r2SCAN+rVV10 predicts that the reaction N-H* + Zr(NMe2)4 → N-Zr(NMe2)3* + HNMe2 (first ligand exchange) on α-cristobalite SiO2(101) with 4.9 NH2 per nm² (1.63 nm² cell) (remark: the surface is metastable, as it has a lower form) has a zero-point correction to the activation barrier (from the adsorbed state) of -0.13 eV, a zero-point correction to the transition-state energy (relative to the separated reactants) of -0.09 eV, a zero-point correction to the adsorption energy before reaction of 0.04 eV and a zero-point correction to the reaction energy (from the separated reactants to the separated products) of 0.00 eV.
r2SCAN+rVV10 predicts that the reaction GeCl4(g) → GeCl3* + Cl* (dissociative adsorption) at two neighbouring top atoms (bare Si and bare Si) on Si(111) surface with its remaining dangling bonds terminated by H (surface supercell of 1.15 nm²) has a zero-point correction to the activation barrier (from the adsorbed state) of -0.02 eV, a zero-point correction to the transition-state energy (relative to the separated reactants) of -0.02 eV, a zero-point correction to the adsorption energy before reaction of 0.01 eV and a zero-point correction to the reaction energy (from the separated reactants to the product) of 0.03 eV.